Simulation summary

With transition-state theory on rev-vdW-DF2//r2SCAN+rVV10 (no better than guessing on published processes), we obtain for the initial uptake of MoCl5 after the inhibitor 1-hexyne (100 Pa; a layer with a one-molecule gap in each cell wherever it stays) on bare Mo(110) versus amorphous Si3N4 with 4.3 NH2 and 4.3 NH per nm² (precursor at 10 Pa) (remark: this method missed its lab check on sticking probabilities; first steps on ideal surfaces, not a film's selectivity; one patch of a glass that a learned potential made; the limits are for a further step that takes 1 s or no time; the slab has a lower form; this approach missed its lab check on selectivity; uptake on Mo(110) is rough; uptake on Si3N4 may be too high) a lower limit of log10 of the uptake rate on Mo(110) over that on Si3N4 (550 °C) of -6.9 and a upper limit of log10 of the uptake rate on Mo(110) over that on Si3N4 (550 °C) of -2.9.